| compound | symmetry | method | remark | result |
|---|---|---|---|---|
| CsFeF6 | R-3m | r2SCAN | - | directional harmonic mean hole mass ⟨1/mh*⟩⁻¹ 5.344 mₑ; maximum local spin moment 2.410 μ_B |
| Pb3SSe2 | C2/m | r2SCAN | doubtful | directional harmonic mean hole mass ⟨1/mh*⟩⁻¹ 0.142 mₑ |